First-principles data

| Crystal | Space group | System | Method | Remark | Result | expt. |
|---|---|---|---|---|---|---|
| Ba4PdCuZn2 | P-6m2 | - | HSE06+D3(BJ) | - | formation enthalpy -0.22 eV/atom | - |
| V2FeNi5 | Cmmm | on the lattice of V2FePt5 | DFT-PBEsol | doubtful | density of states within about 0.2 eV of the Fermi energy 1.161 states/eV per atom; spin polarization near the Fermi level -55.20 %; highest spin moment of any atom 2.715 Bohr magnetons | - |
| ScSbTe | P4/nmm | - | PET-OMAD-S (machine-learned potential) | - | formation enthalpy -0.91 eV/atom | - |
| Zn3Nb4 | P6/mmm | - | DFT-r2SCAN | doubtful | density of states within about 0.2 eV of the Fermi energy 0.551 states/eV per atom | - |
| Cu3BeTe4 | P-43m | - | N12 | - | formation enthalpy -0.03 eV/atom | - |
| CrNaS2 | P-3m1 | on the lattice of NaRhS2 | DFT-PBEsol | - | C44 34.60 GPa; highest spin moment of any atom 2.830 Bohr magnetons; Poisson's ratio ν_H in the Hill approximation 0.245; longitudinal wave velocity of the polycrystalline aggregate 6.005 km s⁻¹; transverse sound velocity v_t of the polycrystalline aggregate 3.491 km s⁻¹; Debye temperature Θ_D from the average sound velocity 443.9 K | unstrained CrNaS2 (R-3m): ordered moment = 2.48 μB (for Cr, powder neutron diffraction) |
| VBa2O3 | C2/m | on the lattice of Sr2VO3 | HISS | - | highest spin moment of any atom 2.332 Bohr magnetons | - |
| CaPt2GaPb | P4/nmm | -0.8% biaxial strain in the (001) plane | DFT-PBEsol | - | density of states within about 0.2 eV of the Fermi energy 0.468 states/eV per atom; mean in-plane normal stress in the tension-positive convention -0.677 GPa | - |
| C28H26Pb2 | P-1 | - | HSE06+D3 | doubtful: two programs disagree under rVV10 | electron effective mass 2.51 m_0 | - |
| CaTeF6 | C2/m | - | DFT-PBEsol | - | median photon energy of the optical transitions 8.549 eV | - |
| GaIn4PSb4 | R3m | - | DFT-r2SCAN | - | density of states within about 0.2 eV of the Fermi energy 0.070 states/eV per atom; Voigt–Reuss–Hill shear modulus 22.34 GPa; Young's modulus (Voigt–Reuss–Hill average) 57.85 GPa; C11 76.51 GPa; C12 33.01 GPa; C13 27.83 GPa | - |
| zinc-blende SiGe | - | - | DFT-PBEsol | - | V/N 21.2 Å^3/atom | - |